At the DFT (r2SCAN) level, HfZrO4 [I41/a] (remark: doubtful: it includes the strain energy of another functional's geometry) shows an energy of mixing from ZrO2 and HfO2 in the P42/nmc structure of 0.862 meV/atom.